Computed values

Task: estimate the DFT (r2SCAN) result for VS [Pmmn].
Answer: bulk modulus 91 GPa

Task: estimate the r²SCAN+rVV10 result for the lithium zinc aluminum telluride LiZn2AlTe4 [No. 121].
Answer: bulk modulus 42 GPa

Q: What does DFT (r2SCAN) give for SrMn2Co2Al2Ge2 [No. 107]?
A: The bulk modulus is 75 GPa.

Q: What does r²SCAN+U give for the nickel scandium oxide Ni2ScO3 [No. 11]?
A: The bulk modulus is 159 GPa.